Simulation summary

HSE06@PBE gives ordered CsBaCl1.5Br1.5 (P-4m2) a theoretical bandgap of 5.2 eV.
DFT (PBE) predicts that Nb3Cr2N5 (C2/m) has a theoretical bandgap of 0.0 eV.